Within transition-state theory on CCSD(T)//PBE0-D3(BJ), the gas-phase reaction Zn(OtBu)2 + H2S → Zn(OtBu)(SH) + tBuOH (remark: not checked against measurements; the reactants first form a complex; the barrier from the reactants' complex may be much higher) is found to have a log10 of the pseudo-first-order rate constant in s⁻¹ at 100 Pa of co-reactant and 200 °C of 3.4, a log10 of the pseudo-first-order rate constant in s⁻¹ at 100 Pa of co-reactant and 300 °C of 3.1 and a log10 of the pseudo-first-order rate constant in s⁻¹ at 100 Pa of co-reactant and 400 °C of 3.0.
Within transition-state theory on r2SCAN+rVV10, the reaction AlMe2(OiPr) → AlCH3* + CH3* + C3H7O* (in which further bonds part too; AlMe2(OiPr) = isopropoxodimethylaluminium) on bare Co(0001) surface (0.84 nm² cell, gas at 10 Pa) (remark: this method missed its lab check on sticking probabilities; a higher saddle may lie on the way; a lower path may exist; other bonds change too; with estimated vibrations) is found to have a log₁₀ of the Arrhenius prefactor for the surface reaction starting from the adsorbed state, in s⁻¹, at 250 °C of 12.1 and a log10[k(250 °C)/s⁻¹] for the adsorbed precursor state reacting of 5.1.
A Ga atom (bonded to 4 O; 2.04 Å from the defect) at an O vacancy (charge 0; the missing O was bonded to 2 In, 1 Ga and 1 Zn; nearest metals In at 1.9 Å, Zn at 2.0 Å, Ga at 2.0 Å, In at 2.1 Å and Zn at 3.3 Å) in InGaZnO4 in the amorphous state was studied in LAK on r2SCAN geometries (remark: such values missed their lab check; a learned potential made the glass), where its gallium-71 quadrupolar coupling C_Q equals 16.3 MHz.
A Zn atom (bonded to 3 O; to 4 O without the defect; 3.39 Å from the defect) at an O vacancy holding one H (charge -1; as H on metal; the missing O was bonded to 1 In, 1 Ga and 2 Zn; nearest metals Zn at 1.9 Å, Ga at 1.9 Å, In at 2.2 Å, Zn at 2.3 Å and Zn at 3.4 Å) in amorphous In-Ga-Zn oxide (In:Ga:Zn = 5:1:6) was studied in r²SCAN (remark: such values missed their lab check; a learned potential made the glass; it may ionize in a larger cell; metals trap two of the electrons, and in HSE06 such forms are almost never as stable as charge +1), where its zinc-67 quadrupolar coupling C_Q equals 12.0 MHz and its quadrupolar asymmetry equals 0.72.
Within HSE06, Al-site Be neighboring a vacancy on the Al sublattice in 2H-AlN (net spin 1 μB at charge -1 and 0 μB at charge -2) (remark: the spin is unsure; may be a broken-symmetry spin state; the pair isn't bound at some charges; such values missed their lab check) is found to have a reorganization energy in charge state -1, from the optimized geometry of charge state -2 of 0.62 eV, a HR factor, q = -1, starting at the q = -2 geometry of 8.6, an effective phonon energy ħΩ in charge state -1, along the -1/-2 configuration coordinate of 62 meV, a reorganization energy in charge state -2, from the optimized geometry of charge state -1 of 0.64 eV, a HR factor, q = -2, starting at the q = -1 geometry of 8.5 and an effective phonon energy ħΩ in charge state -2, along the -1/-2 configuration coordinate of 66 meV.
interstitial H near the interface of pseudomorphic Al0.25Ga0.75N on GaN(0001) (5.3 Å into the GaN from interface 1, the Ga face, (0001), of GaN against Al0.25Ga0.75N, bonded to 1 N at charge +1, bonded to 3 Ga at charge -1) was studied in HISS (remark: one site in one model; the same calculation in HSE06 missed its lab check), where its (+1/-1) charge transition level above the VBM of GaN equals 3.35 eV.
Within rev-vdW-DF2, CH2CHCH2 adsorbed on Si-terminated CoSi2(111) is found to have a Bader net charge Q_ads of -0.85 e, a work function shift on adsorption at 1 adsorbate per 1.12 nm² of -0.66 eV and a largest harmonic frequency of the adsorbed species of 3056 cm^-1.
Within transition-state theory on r2SCAN+rVV10, the reaction N-H* + MoO2(acac)2 → N-MoO2(acac)* + Hacac (MoO2(acac)2 = bis(acetylacetonato)dioxomolybdenum) at a full inhibitor layer of acetylacetone (enol) (bound by Hacac + NH2* → C5H7O2* + NH3; 3.4 per nm²) on a-Si3N4 surface bearing 4.3 NH2 groups and 4.3 NH groups per nm² (1.16 nm² cell, gas at 10 Pa) (remark: not checked against measurements; crowded by its periodic images; from a constrained structure, not a true saddle; its edge-sharing tetrahedra may be unusually reactive; one patch of a glass that a learned potential made; the slab has a lower form; with estimated vibrations) is found to have an Arrhenius E_a of the reaction from the adsorbed state at 250 °C of 4.51 eV, a log₁₀ of the Arrhenius prefactor for the surface reaction starting from the adsorbed state, in s⁻¹, at 250 °C of 11.7 and a log10[k(250 °C)/s⁻¹] for the adsorbed precursor state reacting of -31.8.
vacant O site near the boundary between non-crystalline SiO2 and non-crystalline InGaZnO4 (0.3 Å into the amorphous SiO2 from interface 1, at a site bonded to 1 In + 1 Si + 1 Zn) was studied in r²SCAN (remark: one site in one model; one charge is only metastable; a nearby site is lower; a lower state of another sort isn't counted; not converged with the cell's size; the same calculation in HSE06 missed its lab check), where its E_t − E_v (+2/+1), a-InGaZnO4 equals 1.89 eV and its E_t − E_v (+2/0), a-InGaZnO4 equals 1.68 eV.
an unsupported 6-cation-layer ZrO2 (001) slab cleaved from the monoclinic P21/c phase (bare) was studied in r2SCAN+rVV10 (remark: this method missed its lab check), where its deviation of the cation interplanar spacing d_1,2 from its bulk value (planes indexed from the surface, averaged over the two film surfaces) equals 1.8 %, its deviation of the cation interplanar spacing d_2,3 from its bulk value (planes indexed from the surface, averaged over the two film surfaces) equals 1.5 % and its deviation of the cation interplanar spacing d_3,4 from its bulk value (planes indexed from the surface, averaged over the two film surfaces) equals 1.3 %.
Within r2SCAN+rVV10, the reaction GeH4(g) → GeH3* + H* (dissociative adsorption; GeH3 goes to the C atom and H to the Si atom) at an atom of a step's edge and a top atom bonded to it (bare Si and bare C) on otherwise H-terminated 4H-SiC(000-1) with bilayer steps (2.62 nm² cell) (remark: not checked against measurements) is found to have a reactant adsorption energy (negative if bound) of -0.37 eV and a ΔE_rxn from the separated reactants to the product of -2.89 eV.
the gas-phase ion-pair formation e⁻ + Ni(NMe2)2 → Ni(NMe2)⁺ + NMe2⁻ + e⁻ was studied in PBE0-D3(BJ)//ωB97X-D3(BJ) (remark: not checked against measurements; a ground state's spin is unsure), where its thermochemical threshold at 0 K equals 9.15 eV.
Within HSE06 on r2SCAN geometries, an O atom (bonded to 3 Ga; 3.09 Å from the defect) at interstitial H (charge -1; as a hydroxyl; nearest metals Ga at 2.3 Å, Ga at 2.6 Å, Ga at 2.7 Å, In at 2.8 Å and Ga at 3.1 Å) in In-Ga-O in the amorphous phase (In:Ga at. ratio 1:2) (remark: such values missed their lab check; a learned potential made the glass; metals trap two of the electrons, and in HSE06 such forms are almost never as stable as charge +1; includes a lasting rearrangement of the glass) is found to have a ¹⁷O quadrupole coupling C_Q (eQV_zz/h) of 4.26 MHz.
the second intermediate (IM2) in Si-N bond cleavage by NH3(aq) in silicon nitride modeled as the cluster Si(OH)3-NHSiH3 (3 further explicit waters, etchant at 1 mol/L, associative path; at this point: adduct) was studied in ωB97M-V/SMD//B3LYP-D4, where its Si–N(leaving group) Wiberg bond index equals 0.38, its IAO atomic charge at the Si centre equals 1.85 e and its IAO-derived partial atomic charge on the N being displaced equals -0.94 e.
N(CH3)2 adlayer on the Co/Si-terminated CoSi(100) surface (1.17 nm² cell) was studied in rev-vdW-DF2, where its work function of the adsorbate-covered surface at 6.0 per nm² equals 3.08 eV and its q_Bader per adsorbate (average, 6.0 nm⁻²) equals -0.68 e.
Within RPBE//rev-vdW-DF2, the reaction of adsorbed cyclo[C(CHC)CHCHCHCHCH] with adsorbed O to adsorbed cyclo[C(CHC)CHCCHCHCH] and OH on Ru(10-11) (remark: not checked against measurements) is found to have a ΔE of reaction with adsorbates at infinite separation of 0.99 eV.
V_O plus 2 N replacing 2 neighboring O, near the a-HfO2/a-In3GaZn2O8 heterointerface (0.5 Å into the amorphous In3GaZn2O8 from interface 1) was studied in r²SCAN (remark: one site in one model; the glass itself may hold the carrier; the defect moves or rebonds away from this site; includes a wider rearrangement of the stack; the same calculation in HSE06 missed its lab check), where its E_t − E_v (+3/0), a-In3GaZn2O8 equals 1.09 eV.
Within PBEsol + Landauer transport, Ru segregated to the Σ11 (113)[1-10] symmetric tilt GB in face-centred cubic Ir (substituting for Ir, 2.72 solute atoms per nm²) (remark: the same calculation in r2SCAN missed its lab check on pure metals' clean boundaries; the solute hardly binds there; the solute's site lies off the boundary plane; may not be converged) is found to have an excess specific resistance relative to the clean boundary of 0.016 fΩ m², an areal resistance of 0.294 fΩ m², an average electron reflection coefficient of 37.6 % and a Landauer conductance per unit area of 1.279 ×10¹⁵ S/m².
the Σ83 (119)[1-10] symmetric tilt grain boundary in diamond-cubic Si was studied in r²SCAN (remark: not checked against measurements; a lower structure may exist; may depend on the cell's size), where its separation work equals 2.48 J m⁻².
As-site Sn in zinc-blende AlAs [F-43m, #216] (charge -1, no free-carrier scattering, 1e20 defects/cm³) was studied in r2SCAN + T-matrix and Boltzmann transport (remark: this method missed its lab check on dopants that give free carriers; the defect's scattering is probably a little low), where its mean inverse phonon lifetime at 0.5 THz from defect-induced force-constant changes alone equals 0.0059 ns⁻¹, its mean inverse phonon lifetime at 1 THz from defect-induced force-constant changes alone equals 0.10 ns⁻¹, its mean inverse phonon lifetime at 1.5 THz from defect-induced force-constant changes alone equals 0.67 ns⁻¹, its mean inverse phonon lifetime at 2 THz from defect-induced force-constant changes alone equals 3.9 ns⁻¹, its mean inverse phonon lifetime at 3 THz from defect-induced force-constant changes alone equals 57 ns⁻¹ and its mean inverse phonon lifetime at 4 THz from defect-induced force-constant changes alone equals 37 ns⁻¹.
Within harmonic transition-state theory on optB88-vdW//rev-vdW-DF2, WCl6_ads → WCl5_ads + Cl_ads on silicon-terminated tetragonal WSi2(112) (remark: the same calculation in rev-vdW-DF2 missed its lab check on barriers; the barrier may be too low, as DFT didn't follow the whole path) is found to have a log10 k_f(200 °C) in s⁻¹ of 12.3, a log10 k_f(300 °C) in s⁻¹ of 12.4, a log10 k_f(400 °C) in s⁻¹ of 12.4, a log10 of the reverse rate coefficient in s⁻¹ per surface site at 300 °C, for unit coverages of the reacting species of 0.1 and a base-10 logarithm of the reactive sticking coefficient at 300 °C of 0.0.
An ordered monolayer of the thiol C6HF5S (R-SH → RS* + ½ H2, R = pentafluorophenyl) on bare Au(111) (3.92 molecules per nm², 2 per cell) was studied in r2SCAN+rVV10 on rev-vdW-DF2 geometries (remark: not checked against measurements; without the herringbone reconstruction), where its bare-substrate work function equals 5.30 eV.
Within r²SCAN, a Ga atom (with a share of the trapped electrons; neighbours O at 1.84, 1.85, 1.86 and 1.89 Å; nearest metal Ga at 2.96 Å; 2.4 Å from the defect) at an O vacancy (charge 0; the missing O was bonded to 1 In, 1 Ga and 1 Zn; nearest metals Zn at 1.7 Å, In at 1.8 Å, Ga at 2.4 Å, Zn at 2.9 Å and In at 3.2 Å) in amorphous InGaZnO_x (In/Ga/Zn molar ratio 2/1/2) (remark: such values missed their lab check; a learned potential made the glass) is found to have a gallium-71 quadrupolar coupling C_Q of 34.6 MHz and a quadrupolar asymmetry of 0.32.
CuInP2S6-type monolayer CuInP2S6 (at -4% biaxial strain, uniform polarization reversal at fixed lattice, starting with the dipole pointing up, s is the path length over all atoms) was studied in r2SCAN+rVV10 (remark: not checked against measurements), where its vacuum-to-vacuum electrostatic potential step (top minus bottom, s = 0.24 Å) equals 0.40 V, its vacuum-to-vacuum electrostatic potential step (top minus bottom, s = 0.47 Å) equals 0.33 V, its vacuum-to-vacuum electrostatic potential step (top minus bottom, s = 0.71 Å) equals 0.24 V, its vacuum-to-vacuum electrostatic potential step (top minus bottom, s = 0.94 Å) equals 0.16 V, its vacuum-to-vacuum electrostatic potential step (top minus bottom, s = 1.17 Å) equals 0.08 V and its vacuum-to-vacuum electrostatic potential step (top minus bottom, s = 1.42 Å) equals 0.00 V.